First-principles data

In₂Au₂Sn (P2₁/m, No. 11); PET-OMAD-S (machine-learned potential); GH 16.21 GPa; Young's modulus (Voigt–Reuss–Hill average) 45.16 GPa; VRH Poisson's ratio 0.393; polycrystalline longitudinal sound velocity 2.985 km s⁻¹; polycrystalline transverse sound velocity 1.252 km s⁻¹; Debye temperature (elastic) 146.5 K